DFT results

Crystal & System & Method & Remark & Isotropic hyperfine coupling to arsenic-75 [MHz] & ⁷⁵As anisotropic hyperfine constant b (A∥ = a + 2b) [MHz] \\
\hline
GaAs & B–vacancy defect pair (B_Ga–V_Ga), charge -2, spin 1/2, about Cs symmetry, nucleus: As with 3 Ga at 2.42 to 2.45 Å, 3.78 Å from the atom with the most spin, mean of 2 alike & r2SCAN on HSE06 geometries & the isotropic part lacks core polarization; in a test radical the isotropic part was over 25% off the all-electron value & 131 & 13.5 \\